| Compound | Symmetry | System | Functional | Remark | Result |
|---|---|---|---|---|---|
| clean (111)-oriented Cu2O surface | - | Hf atom (in C13H17HfO; bonded to O and 10 C, and to O of the surface) of reacted Hf(MeCp)2Me(OMe) (split into C13H17HfO (on O) and CH3 (on Cu)), adsorbate coverage of 0.81 per nm² | r2SCAN ΔSCF on r2SCAN+rVV10 geometries | its lab check passed, but had no case like this; another termination may be more stable; the surface is metastable, as it has a lower form; includes a rearrangement of the slab; its calibration, in a metal, may not carry over; other products may be lower; less sure, as electrons probably drifted into a level that the hole pulls down; less sure for a transition metal in a compound | EB(Hf 4f7/2) (adsorbate-free surface E_vac = 0, calibrated to one experimental line) 21.50 eV |
| monoclinic HfO2 | P21/c | Li–Sn complex (Li(i)–Sn(Hf)), M_tot = 1 μ_B at q = 0, M_tot = 0 μ_B at q = -1, metastable state at q = 0 | DD-r2SCAN | one charge is never the lowest (negative U); such values missed their lab check | vertical emission energy for recombination of a conduction band electron with the defect in charge state 0 0.83 eV; vertical electron photoionization energy of the defect in charge state -1 3.26 eV |
| hexagonal GaN | - | Mg–Fe complex (MgGa–FeGa), charge 0, Cs symmetry, local vibrational mode: the highest of 3, mainly a stretch of N-Mg, in a phonon gap | HSE06 at r2SCAN's lattice | its lab check passed, but had no case like this | harmonic wavenumber 459 cm-1 |
| amorphous In-Ga-Zn-O (In:Ga:Zn = 10:1:1) | - | O atom (bonded to 4 In; 3.13 Å from the defect) at interstitial H (charge -1; as H on metal; nearest metals In at 1.8 Å, In at 2.8 Å, Zn at 2.9 Å, Ga at 3.2 Å and In at 3.2 Å) | LAK on r2SCAN geometries | such values missed their lab check; a learned potential made the glass; usually not the lowest form at this charge; includes a lasting rearrangement of the glass | ¹⁷O quadrupolar coupling constant C_Q -1.68 MHz |
| gaseous GeH3(NHtBu) | - | name: (tert-butylamino)germane | G0W0@ωB97X-D3(BJ)//ωB97X-D3(BJ) | - | electron binding energy of occupied level 13, numbered downward from the highest with degenerate levels taken together 17.9 eV; electron binding energy of occupied level 14, numbered downward from the highest with degenerate levels taken together 18.9 eV |
| second reaction intermediate for hydrolysing the Si–O bond of SiF3–OSiH3 (a cluster representing SiO2) under acid conditions with H3O⁺ in water | - | 6 further explicit waters, etchant at 1 mol/L, associative path; at this point: adduct | B3LYP-D4/C-PCM | - | internuclear distance of the scissile Si–O bond to the leaving group 1.674 Å |
| beta-N4Si3 | P63/m | Re at the Si position (ReSi), charge +1, spin 1, about Cs symmetry, nucleus: N with 2 Si at 1.73 to 1.74 Å and 1 Re at 1.90 Å, 1.9 Å from the atom with the most spin, mean of 2 alike | HSE06 | - | ¹⁴N isotropic hyperfine coupling constant -0.63 MHz; dipolar hyperfine coupling T of ¹⁴N (A∥ = A_iso + 2T) 2.98 MHz; ¹⁴N nuclear quadrupole coupling constant -1.72 MHz; nuclear quadrupole coupling asymmetry η 0.26; spin density integrated over the atom's Voronoi cell 0.144 electrons; net s-electron spin within the atom's projector augmented-wave sphere 0.001 electrons |
| amorphous In-Ga-Zn-O (In:Ga:Zn = 1:4:1) | - | Zn atom (bonded to 4 O at 1.94 to 2.10 Å), sample 8, generated by quenching, no defect introduced | HSE06 on r2SCAN geometries | such values missed their lab check; a learned potential made the glass | ⁶⁷Zn quadrupole coupling constant (C_Q) 22.4 MHz |
| distorted, bare (100) slab of cubic TaN | - | surface Ta atom (bonded to 5 N, and to N of the adsorbate; 0.5 Å below the adsorbate-free surface's top heavy atom; one of 3 alike) beside intact adsorbed Zr(NEtMe)4, adsorbate coverage of 0.65 per nm² | r2SCAN ΔSCF on r2SCAN+rVV10 geometries | its lab check passed, but had no case like this; the thin slab distorts; the surface is metastable, as it has a lower form; the slab is probably too thin, so it may be 0.4 eV off | Ta 4f7/2 chemical shift referenced to the substrate's own Ta 4f7/2 line -0.06 eV; initial-state Ta 4f7/2 chemical shift referenced to the substrate signal -0.12 eV; final-state term of ΔEB(Ta 4f7/2) relative to the substrate peak 0.06 eV |
| Si(110), with one H on each top Si atom | - | etch step Br2(g) → Br (held as an anion, near the surface but with no covalent bond to it) + Br (on a further Si and its neighbour Si), with the surface's Si-Si parted (the first reaction of Br2 near the Si-Si chain bond of (*Si)(*SiH)2SiBr), 1.25 nm² cell | transition-state theory on HSE06-D3(BJ)//r2SCAN+rVV10 | r2SCAN+rVV10 missed its lab check on barriers; a lower path may exist; another bond may react more easily | log10(r/s⁻¹) for barrier crossing per vacant site from the gas at 1 Torr and 25 °C -7.9; log10(r/s⁻¹) for barrier crossing per vacant site from the gas at 1 Torr and 250 °C -3.6; log10(r/s⁻¹) for barrier crossing per vacant site from the gas at 1 Torr and 600 °C -1.2; log10 of the elementary-step rate constant in s⁻¹ from the adsorbed state at T = 25 °C -3.1; log10 of the elementary-step rate constant in s⁻¹ from the adsorbed state at T = 250 °C 3.5; log10 of the elementary-step rate constant in s⁻¹ from the adsorbed state at T = 600 °C 7.0 |
| HCN adsorbed on Al-terminated Ni2Al3(10-11) | - | - | optB88-vdW//rev-vdW-DF2 | the same calculation in rev-vdW-DF2 missed its lab check on binding energies | Gibbs free energy change on adsorption (harmonic) at 200 °C and 10 Pa -1.27 eV; Gibbs free energy change on adsorption (harmonic) at 300 °C and 10 Pa -1.01 eV; Gibbs free energy change on adsorption (harmonic) at 400 °C and 10 Pa -0.75 eV |
| gaseous BMe2(OH2) | - | name: aquadimethylboron | G0W0@ωB97X-D3(BJ)//ωB97X-D3(BJ) | not checked against measurements | electron binding energy of occupied level 13, numbered downward from the highest with degenerate levels taken together 22.4 eV; electron binding energy of occupied level 14, numbered downward from the highest with degenerate levels taken together 34.4 eV |
| Ti(N(CH3)2)2Cl2 adsorbed on Al-terminated Al3Ti(110) precovered with 8.6 Cl per nm² | - | 1.4 nm² surface supercell | RPBE//rev-vdW-DF2 | the same calculation in rev-vdW-DF2 missed its lab check on clean surfaces; the surface itself rearranges; may include a further rebuilding of the surface; the layer is metastable; it binds differently on the clean surface | E_ads − E_ads(clean surface), positive if weaker 0.48 eV |
| gaseous Nb(OH)3 | - | name: trihydroxoniobium | binary-encounter-Bethe (BEB) theory on G0W0 levels//ωB97X-D3(BJ) | not checked against measurements; a ground state's spin is unsure | electron-impact ionisation rate coefficient for Maxwellian electrons at kT = 2 eV 1.8e-15 m³/s; electron-impact ionisation rate coefficient for Maxwellian electrons at kT = 3 eV 7.2e-15 m³/s; electron-impact ionisation rate coefficient for Maxwellian electrons at kT = 5 eV 2.8e-14 m³/s; electron-impact ionisation rate coefficient for Maxwellian electrons at kT = 10 eV 1.1e-13 m³/s |
| Re-doped 2H-MoS2 (P63/mmc) with 4.17% of Mo sites substituted (7.7×10²⁰ cm⁻³) | - | neutral dopants periodically arranged in the layered bulk, cell fixed to the undoped r2SCAN+rVV10 one, spin-orbit interaction omitted | LAK on r2SCAN+rVV10 geometries | the same calculation in HSE06 missed its lab check; the sampled k-points may miss some valleys | m*e,opt of the undoped host at matched carrier density with jellium compensation 0.730 m₀; unscreened plasma frequency of the undoped host with the same number of electrons in a jellium background 1.21 eV |
| polar orthorhombic (Pca21) Hf0.5Zr0.5O2 with Sc on 12.5% of the cation sites and compensating vacancies on 3.12% of the O sites | - | (001) film, -2% biaxial strain, Hf14Zr14Sc4O62 SQS cell, homogeneous polarization switching via the tetragonal phase | LDA | not checked against measurements; the polar phase is strongly distorted | polarisation switching barrier 18.4 meV per formula unit; reaction energy of polarization switching, E_final − E_initial, without dopant rearrangement 14.6 meV per formula unit; spontaneous polarization Ps (half the switched charge along c) 41.0 μC/cm² |
| Cr at the Ru(0001)/TiN(111) coincidence interface with Ti-terminated TiN | - | 1 solute per 1.01 nm², 16:13 surface unit cell match, twist angle 13.9°, TiN strain 0.3% and 0.3% | r2SCAN | not checked against measurements; an idealized interface, with no sites tried inside the TiN; the conductor would break within itself first | E_seg^FS, solute from a bulk substitutional site in Ru to the Ru fracture surface (negative = binding) -0.42 eV |
| MgZnO2 (Pmc21) with Mo on 6.25% of the Mg sites (1.3×10²¹ cm⁻³) | - | ordered alloy, periodic array of neutral dopants, at the undoped r2SCAN lattice, site symmetry 1, no spin-orbit coupling | r2SCAN | the same calculation in HSE06 missed its lab check; another form is close in energy, and other methods may prefer it | absorption-edge blueshift of the pristine host in the rigid-band approximation (RBA) at equivalent electron doping 1.109 eV; optical effective mass of the undoped host in the rigid-band approximation at the same electron concentration 0.506 m₀; unscreened ħω_p (undoped host, rigid bands, same electron concentration) 1.90 eV |
| wurtzite OZn | - | S–S complex (SO–SO), charge +1, spin 1/2, about Cs symmetry, nucleus: Zn with 3 O at 1.94 to 1.95 Å and 1 S at 2.28 Å, 2.28 Å from the atom with the most spin, mean of 2 alike | PBEsol on HSE06 geometries | this charge is never the stable one; the isotropic part lacks core polarization | ⁶⁷Zn Fermi contact parameter a -4.99 MHz; Zn-67 anisotropic HFCC A_dip (A∥ = A_iso + 2A_dip) -0.88 MHz |
| clean W(110) | - | Al atom (bonded to O and 2 C, and to 2 W of the surface) of intact adsorbed AlMe2(OiPr), adsorbate coverage of 0.88 per nm² | RPBE ΔSCF on r2SCAN+rVV10 geometries | its lab check passed, but had no case like this; its calibration, in a metal, may not carry over; at best metastable, as a reacted form is lower | Al 2p3/2 core-level binding energy (CLBE, Fermi-level reference, aligned to one measured peak) 72.76 eV |
| hydroxylated α-cristobalite SiO2(101) (single silanols, 4.9 OH/nm²) | - | reaction OH* + tBuOH → OtBu* + H2O (surface group's replacement), 1.63 nm² surface cell | transition-state theory on rev-vdW-DF2//r2SCAN+rVV10 | not checked against measurements | log10 surface reaction rate constant (s⁻¹, from the adsorbed state, 100 °C) -5.8; log10 surface reaction rate constant (s⁻¹, from the adsorbed state, 200 °C) -1.9; log10 surface reaction rate constant (s⁻¹, from the adsorbed state, 300 °C) 0.6; log10 surface reaction rate constant (s⁻¹, from the adsorbed state, 400 °C) 2.4 |
| bare SnO2(110) in the rutile structure | - | ordered monolayer of the alcohol C12H26O (R-OH → RO* + H*, R = dodecyl, H* on a surface anion), Γ = 3.11 molecules nm⁻², 2/cell | BEEF-vdW on rev-vdW-DF2 geometries | not checked against measurements; sensitive to the slab's thickness | reaction energy per molecule relative to the uncoated surface and gas-phase molecules (negative = favorable) -2.03 eV |
| OC(O)CC(O)O* → CC(O)O* + CO2* on Ir(100) | - | - | r2SCAN+rVV10//rev-vdW-DF2 | not checked against measurements | ΔEr (each adsorbed species calculated separately) 0.26 eV |
| cubic AsB | - | Mo interstitial (Mo(i)), uncharged | PBEsol (partly with r2SCAN force constants) + T-matrix and Boltzmann transport | the same calculation in r2SCAN missed its lab check; from a small supercell, whose images affect the defect strongly; the force constants are rough | κ_lat(300 K) at a defect concentration of 1×10¹⁷ cm⁻³ 1200 W/(m·K); phonon thermal conductivity at 300 K and a defect density of 1 × 10¹⁸ cm⁻³ 888 W/(m·K); κph (T = 300 K, n_def = 1 × 10¹⁹ cm⁻³) 314 W/(m·K); lattice contribution to the thermal conductivity at 300 K with 1 × 10²⁰ defects per cm³ 90.8 W/(m·K) |
| N3Nb4 | I4/mmm | boron trapped by the niobium vacancy, the lowest of the inequivalent Nb sites, B next to 5 Nb, including the vacancy's formation, B taken from α-rhombohedral B, removed Nb referred to the pure element | RPBE on rescaled r2SCAN geometries | not checked against measurements; a site further from the vacancy may bind it more | energy of solution ΔE_sol (ZPE not included) 0.55 eV |
| alpha-Al2O3 | R-3c | C on O's site next to interstitial Cu, charge -1, atom: Cu with 1 C at 1.89 Å, 5 O at 2.02 to 2.32 Å and 2 Al at 2.16 to 2.21 Å, part of the defect | HSE06 ΔSCF on r2SCAN geometries | such values missed their lab check, which had only other elements | Cu 2p core-level binding energy shift relative to substitutional Cu on the Al site in charge state -2 1.58 eV |
| Hf_Co defect 3.8 Å beneath the Co/Si-terminated (110) surface of CoSi2 | - | Hf displaced from the lattice site after relaxation | rev-vdW-DF2 | - | height of the hafnium atom over the uppermost atoms of the pristine surface -2.87 Å; off-site displacement of Hf 0.92 Å; Hf–Si nearest-neighbour distance 2.59 Å; atoms-in-molecules (AIM) charge of hafnium 1.23 e; largest shift in a host atom's position 1.02 Å |
| CdF2(111) | - | reaction Cd* + F* + CH3OH(g) → Cd(OCH3)* + HF(g) at a top Cd atom (originally bonded to 7 F), 1.50 nm² cell | r2SCAN+rVV10 | not checked against measurements; a state may be metastable | ΔE_rxn for the ligand-uptake step 0.30 eV |
| Ti at the Σ9 symmetric tilt GB in fcc Rh with boundary plane (114) and tilt axis [1-10] | - | solute concentration per unit boundary area: 0.82 nm⁻² | r2SCAN | this method missed its lab check | segregation energy at the most stable site, relative to the most stable site in bulk Rh (negative = bound) -0.30 eV |
| ScF3(s) | Pm-3m | etch reaction ScF3(s) + 3 CF3COOH(g) → Sc(CF3COO)3(g) + 3 HF(g) | RPBE//r2SCAN+rVV10 | only r2SCAN+rVV10 has a lab check's verdict | energy change of the overall reaction per etched atom 2.70 eV |
| the reaction CH3CHCH2* → CH3CCH2* + H* on Hf/N-terminated HfN(100) | - | - | rev-vdW-DF2 | not checked against measurements | ΔEr (each adsorbed species calculated separately) 0.18 eV |
| As at the Σ7 (321)[-111] symmetric tilt grain boundary in bcc Mo | - | substituting for Mo 0.8 Å from the boundary plane, one solute atom per 0.93 nm² | r2SCAN | this method missed its lab check | ΔE_seg (bulk Mo substitutional reference, negative = exothermic segregation) -0.65 eV |